At the PET-OMat-S (machine-learned potential) level, TaBGe2 (R3m) shows a C11 of 136.3 GPa, a C12 of 126.7 GPa, a C13 of 84.29 GPa, a C33 of 339.4 GPa and a C44 of 82.28 GPa. At the PBE level, Mo<sub>3</sub>NbN<sub>4</sub> (Pm-3m, #221) shows a C11 of 588.5 GPa, a C12 of 192.9 GPa and a C44 of -2.90 GPa. According to MACE-MPA-0 (machine-learned potential), AuBO<sub>2</sub> (R-3m, #166) has a C11 of 189.0 GPa, a C12 of 510.0 GPa, a C13 of 48.36 GPa, a C33 of 191.6 GPa and a C44 of -86.39 GPa. According to SevenNet-0 (machine-learned potential), PbGeCO (R3m) has a C11 of 45.15 GPa, a C12 of 211.2 GPa, a C13 of 62.47 GPa, a C33 of 69.71 GPa and a C44 of 19.98 GPa. At the LDA level, BAlAsBi (P3m1, #156) (remark: doubtful: the cell is unstable against strain in DFT) shows a C11 of 153.0 GPa, a C12 of 60.40 GPa, a C13 of 34.10 GPa, a C33 of 121.0 GPa and a C44 of -26.31 GPa. According to PET-OMat-S (machine-learned potential), MgCuPCl (P4/mmm, #123) (remark: doubtful: the cell is unstable against strain in DFT) has a C11 of 55.56 GPa, a C12 of 80.06 GPa, a C13 of 43.17 GPa, a C33 of 185.8 GPa and a C44 of 40.12 GPa. At the MACE-MPA-0 (machine-learned potential) level, Sc<sub>2</sub>InP<sub>3</sub> (P-6m2, #187) shows a C11 of 160.2 GPa, a C12 of 51.34 GPa, a C13 of 54.82 GPa, a C33 of 159.0 GPa and a C44 of -35.16 GPa. According to MACE-MPA-0 (machine-learned potential), ScNiZn<sub>2</sub> (Fm-3m, #225) has a C11 of 83.26 GPa, a C12 of 92.04 GPa and a C44 of 54.91 GPa. According to PBEsol, BaSrO<sub>2</sub> (R-3m, #166) (remark: doubtful: the cell is unstable against strain in DFT) has a C11 of 59.71 GPa, a C12 of 22.93 GPa, a C13 of 26.71 GPa, a C33 of 149.7 GPa and a C44 of -56.00 GPa. At the PBEsol level, MgPbSe2 (R3m) (remark: doubtful: the cell is unstable against strain in DFT) shows a C11 of 40.42 GPa, a C12 of 33.26 GPa, a C13 of 28.71 GPa, a C33 of 61.61 GPa and a C44 of -17.60 GPa. According to PET-OMat-S (machine-learned potential), In<sub>2</sub>CuCl<sub>3</sub> (P-3m1, #164) (remark: doubtful: it relaxed to a cell whose proportions differ from the given one's by over 8%) has a C11 of -182.6 GPa, a C12 of 229.3 GPa, a C13 of 27.81 GPa, a C33 of 58.06 GPa and a C44 of -15.97 GPa. According to PET-OMAD-S+D3(BJ) (machine-learned potential), SrSc<sub>2</sub>Si<sub>2</sub> (P4mm, #99) has a C11 of 75.34 GPa, a C12 of 2.69 GPa, a C13 of 29.17 GPa, a C33 of 50.59 GPa and a C44 of -1.90 GPa. According to MACE-MPA-0 (machine-learned potential), AuCoSe<sub>2</sub> (R3m, #160) has a C11 of 72.81 GPa, a C12 of 53.31 GPa, a C13 of 54.04 GPa, a C33 of 89.61 GPa and a C44 of -3.32 GPa. According to SevenNet-l3i5 (machine-learned potential), Au<sub>2</sub>BC<sub>2</sub> (I4/mmm, #139) has a C11 of 183.6 GPa, a C12 of 152.4 GPa, a C13 of 29.41 GPa, a C33 of 40.59 GPa and a C44 of -11.23 GPa. At the MACE-MPA-0 (machine-learned potential) level, LaAgOSe (P3m1) (remark: doubtful) shows a C11 of 93.68 GPa, a C12 of 127.5 GPa, a C13 of 17.07 GPa, a C33 of 111.0 GPa and a C44 of 6.61 GPa. According to PBEsol, K<sub>2</sub>CdZnAs<sub>2</sub> (P-6m2, #187) (remark: doubtful: the cell is unstable against strain in DFT) has a C11 of 54.48 GPa, a C12 of 70.56 GPa, a C13 of 7.98 GPa, a C33 of 31.75 GPa and a C44 of 13.27 GPa. According to LDA, NaTaSe<sub>3</sub> (R3c, #161) (remark: doubtful: the cell is unstable against strain in DFT) has a C11 of 73.11 GPa, a C12 of 66.37 GPa, a C13 of 41.15 GPa, a C33 of 74.37 GPa and a C44 of -18.96 GPa. According to PBEsol, YGaAl<sub>2</sub>N<sub>4</sub> (P3m1, #156) (remark: doubtful: the cell is unstable against strain in DFT) has a C11 of 272.1 GPa, a C12 of 96.69 GPa, a C13 of 103.3 GPa, a C33 of 292.2 GPa and a C44 of -23.66 GPa. According to PBEsol, RbI (P6<sub>3</sub>/mmc, #194) (1 GPa, wurtzite starting geometry) has a C11 of 16.12 GPa, a C12 of 18.25 GPa, a C13 of 3.37 GPa, a C33 of 37.16 GPa and a C44 of 1.73 GPa. At the PBEsol level, Ni (Fm-3m) (remark: doubtful) shows a C11 of 309.5 GPa, a Hill-averaged Poisson ratio of 0.299 and a v<sub>L</sub> (polycrystal) of 6.228 km/s. Experiment gives it a C11 of 245 GPa (fcc), a Poisson's ratio of 0.306 (293 K) and a longitudinal speed of sound of 5700 m/s, or 5.7 km/s (293 K). According to MACE-MPA-0 (machine-learned potential), PbTi2GeO6 (P4mm) (remark: doubtful: the cell is unstable against strain in DFT) has a C11 of 194.8 GPa, a C12 of 32.62 GPa, a C13 of 39.04 GPa, a C33 of 62.98 GPa and a C44 of -7.66 GPa. According to MACE-MPA-0 (machine-learned potential), Co<sub>3</sub>Pd<sub>3</sub>Sn<sub>2</sub> (R3m, #160) has a C11 of 190.3 GPa, a C12 of 163.1 GPa, a C13 of 101.6 GPa, a C33 of 212.0 GPa and a C44 of 10.96 GPa. According to CHGNet 0.3.0 (machine-learned potential), Pb2TiMoO6 (P4/mmm) has a C11 of 231.2 GPa, a C12 of 124.4 GPa, a C13 of 124.3 GPa, a C33 of 231.7 GPa and a C44 of 0.28 GPa. At the r²SCAN level, Cs<sub>2</sub>CuAlBr<sub>6</sub> (Fm-3m, #225) shows a C11 of -201.6 GPa, a C12 of 146.4 GPa and a C44 of 19.49 GPa.